First-principles data

Q: What does AM05 give for YBO2Se (No. 36) (under uniaxial strain of +2.4% in the [010] direction, other dimensions fixed) (remark: doubtful)?
A: The harmonic average of the effective mass of holes over crystal directions is 0.697 m₀.

Q: What does DFT (LDA) give for AsFBr2 (No. 8)?
A: The effective mass of electrons is 0.63 m₀.

Q: What does DFT (r2SCAN) give for intermetallic AgPtIn3 (No. 10)?
A: The mean density of states in a window of roughly ±0.2 eV centred on EF is 0.245 states/eV per atom.

Task: estimate the GAM result for In4AlP4Sb (Imm2) (remark: doubtful: the gap is so narrow that the bands may be inverted).
Answer: harmonic average of the effective mass of holes over crystal directions 0.353 m₀